Computed values

transition-state theory on optB88-vdW//r²SCAN+rVV10 gives the reaction MoO2(acac)2 → MoO2(acac)* + acac* (MoO2(acac)2 = bis(acetylacetonato)dioxomolybdenum) on clean copper (111) surface (1.48 nm² cell, gas at 10 Pa) (remark: r2SCAN+rVV10 missed its lab check on sticking probabilities; a higher saddle may lie on the way; crowded by its periodic images; the saddle may be that of another motion; with estimated vibrations) a log k (base 10, k in s⁻¹) for the surface reaction from the adsorbed state at 250 °C of -2.2.
transition-state theory on ωB97M-V//r²SCAN+rVV10 gives the reaction O-H* + Hf(NMe2)4 → O-Hf(NMe2)3* + HNMe2 (Hf(NMe2)4 = tetrakis(dimethylamido)hafnium) at a full inhibitor layer of aniline (bound by aniline + OH* → C6H6N* + H2O; 3.3 per nm²), less one molecule per cell, on hydroxylated hexagonal La2O3(0001), with 10.0 OH per nm² (1.20 nm² cell, gas at 10 Pa) (remark: not checked against measurements; the slab has a lower form; the surface has many forms, and lower ones may exist; with estimated vibrations) a log k (base 10, k in s⁻¹) for the surface reaction from the adsorbed state at 250 °C of -0.6.
transition-state theory on rev-vdW-DF2//r²SCAN+rVV10 gives the reaction Ru(tmm)(CO)3 → Ru(tmm)(CO)2* + CO* (Ru(tmm)(CO)3 = tricarbonyl(trimethylenemethane)ruthenium) at a full inhibitor layer of aniline (bound by aniline → C6H6N* + ½ H2; 3.4 per nm²), less one molecule per cell, on bare WC(0001), ending in W (0.88 nm² cell, gas at 10 Pa) (remark: not checked against measurements; a higher saddle may lie on the way; a spectator ligand has slipped on or left its metal; the layer has a lower form; with estimated vibrations) a log k (base 10, k in s⁻¹) for the surface reaction from the adsorbed state at 250 °C of 7.2.
transition-state theory on optB88-vdW//r²SCAN+rVV10 predicts that the reaction [C4H9S]* + AlH3(NMe3) → H* + [C4H9S]AlH2(NMe3) (AlH3(NMe3) = trihydrido(trimethylamine)aluminium) at a full inhibitor layer of butanethiol (bound by BuSH → C4H9S* + ½ H2; 5.7 per nm²) on clean ruthenium (0001) surface (1.57 nm² cell, gas at 10 Pa) (remark: not checked against measurements; from a constrained structure, not a true saddle; other bonds change too; the top may be a constrained point on the way into the layer; with estimated vibrations) has a log k (base 10, k in s⁻¹) for the surface reaction from the adsorbed state at 250 °C of -11.6.
transition-state theory on ωB97M-V//r²SCAN+rVV10 predicts that the reaction Zr(NMe2)4 → Zr(NMe2)3* + NMe2* (Zr(NMe2)4 = tetrakis(dimethylamido)zirconium) at a full inhibitor layer of acetylacetone (enol) (bound by Hacac + OH* → C5H7O2* + H2O; 3.0 per nm²) on hydroxylated monoclinic ZrO2(-111), with 4.5 bridging OH per nm² (1.33 nm² cell, gas at 10 Pa) (remark: not checked against measurements; from a constrained structure, not a true saddle; with estimated vibrations) has a log k (base 10, k in s⁻¹) for the surface reaction from the adsorbed state at 250 °C of -26.6.
transition-state theory on optB88-vdW//r²SCAN+rVV10 predicts that the reaction [C7H17NO2Si]H* + Hf(NMe2)4 → [C7H17NO2Si]Hf(NMe2)3* + HNMe2 (Hf(NMe2)4 = tetrakis(dimethylamido)hafnium) at a full inhibitor layer of (3-aminopropyl)triethoxysilane (bound by APTES + H* → SiC7H18NO2* + C2H6O; 1.7 per nm²), less one molecule per cell, on non-crystalline HfO₂ with 6.7 surface OH groups per square nanometer (1.19 nm² cell, gas at 10 Pa) (remark: not checked against measurements; one patch of a glass that a learned potential made; the reference layer relaxed to a lower form; with estimated vibrations) has a log k (base 10, k in s⁻¹) for the surface reaction from the adsorbed state at 250 °C of -3.2.
transition-state theory on optB88-vdW//r²SCAN+rVV10 predicts that the reaction [C6H5N]H* + Ru(EtCp)2 → [C6H5N]Ru(EtCp)* + EtCpH (Ru(EtCp)2 = bis(ethylcyclopentadienyl)ruthenium) at a full inhibitor layer of aniline (bound by aniline → C6H6N* + H*; 1.4 per nm²), less one molecule per cell, on dried non-crystalline SiO₂ featuring exposed, strained Si sites and free OH groups at an areal density of 1.4 nm⁻² (1.45 nm² cell, gas at 10 Pa) (remark: not checked against measurements; crowded by its periodic images; one patch of a glass that a learned potential made; the slab has a lower form; with estimated vibrations) has a log k (base 10, k in s⁻¹) for the surface reaction from the adsorbed state at 250 °C of -17.0.
transition-state theory on rev-vdW-DF2//r²SCAN+rVV10 gives the reaction [C8H11O2Si]* + Mo(CO)6 → [C8H11O2Si]Mo(CO)5* + CO at a full inhibitor layer of trimethoxy(phenyl)silane (bound by SiPh(OMe)3 + H* → SiC8H11O2* + CH4O; 1.8 per nm²), less one molecule per cell, on non-crystalline Al₂O₃ with 7.2 surface OH groups per square nanometer (1.11 nm² cell, gas at 10 Pa) (remark: not checked against measurements; one patch of a glass that a learned potential made; the slab has a lower form; with estimated vibrations) a log k (base 10, k in s⁻¹) for the surface reaction from the adsorbed state at 250 °C of -1.3.
transition-state theory on rev-vdW-DF2//r²SCAN+rVV10 gives the reaction Mo(cht)(CO)3 → Mo(cht)(CO)2* + CO* (Mo(cht)(CO)3 = tricarbonyl(cycloheptatriene)molybdenum) at a full inhibitor layer of 3-hexyne (bound by hexyne → C6H9* + ½ H2; 2.8 per nm²) on pristine TiN(100) (1.78 nm² cell, gas at 10 Pa) (remark: not checked against measurements; from a constrained structure, not a true saddle; with estimated vibrations) a log k (base 10, k in s⁻¹) for the surface reaction from the adsorbed state at 250 °C of -8.4.
transition-state theory on optB88-vdW//r²SCAN+rVV10 gives the reaction HfCp(OMe)3 → C8H13HfO3* + H* (by C-H scission; HfCp(OMe)3 = (cyclopentadienyl)trimethoxohafnium) at a full inhibitor layer of acetic acid (bound by AcOH → C2H3O2* + ½ H2; 7.4 per nm²), less one molecule per cell, on bare W(110) (1.48 nm² cell, gas at 10 Pa) (remark: not checked against measurements; with estimated vibrations) a log k (base 10, k in s⁻¹) for the surface reaction from the adsorbed state at 250 °C of -9.2.
transition-state theory on optB88-vdW//r²SCAN+rVV10 gives the reaction Ru(EtCp)* + H2 → RuH* + EtCpH on β-Si3N4(0001) with 6.0 OH and 6.0 NH per nm², carrying the product of O-H* + Ru(EtCp)(dmpd) → O-Ru(EtCp)* + Hdmpd (1.50 nm² cell, gas at 10 Pa) (remark: not checked against measurements; a lower path may exist; includes a rearrangement of the surface; the reference surface relaxed to a lower form; the slab has a lower form; with estimated vibrations) a log k (base 10, k in s⁻¹) for the surface reaction from the adsorbed state at 250 °C of -1.2.
transition-state theory on optB88-vdW//r²SCAN+rVV10 gives the reaction [C6H6N]* + Ru(tmm)(CO)3 → [C6H6N]Ru(tmm)(CO)2* + CO (Ru(tmm)(CO)3 = tricarbonyl(trimethylenemethane)ruthenium) at a full inhibitor layer of aniline (bound by aniline + OH* → C6H6N* + H2O; 4.3 per nm²), less one molecule per cell, on amorphous InGaZnO4 with 6.9 OH per nm² (1.16 nm² cell, gas at 10 Pa) (remark: not checked against measurements; a higher saddle may lie on the way; a spectator ligand has slipped on or left its metal; one patch of a glass that a learned potential made; the slab has a lower form; with estimated vibrations) a log k (base 10, k in s⁻¹) for the surface reaction from the adsorbed state at 250 °C of -17.5.